DFT results

* AgInTeSe [Cc], In on Ag's site: r²SCAN+rVV10 with HSE06 band edges (remark: further charges may be stable) (+2/+1) defect level above the top of the valence band 0.88 eV, (+2/+1) defect level below the bottom of the conduction band 0.04 eV, (+1/0) defect level above the top of the valence band 0.89 eV, (+1/0) defect level below the bottom of the conduction band 0.04 eV
* LiSr$_{2}$(CN$_{2}$)Br$_{3}$ [Fd$\bar{3}$m, cubic], nitrogen vacancy: r²SCAN with HSE06 band edges (+1/0) defect level above the top of the valence band 4.23 eV, (+1/0) defect level below the bottom of the conduction band 1.00 eV, (0/-1) defect level above the top of the valence band 4.58 eV, (0/-1) defect level below the bottom of the conduction band 0.65 eV, (-1/-2) defect level above the top of the valence band 5.06 eV, (-1/-2) defect level below the bottom of the conduction band 0.16 eV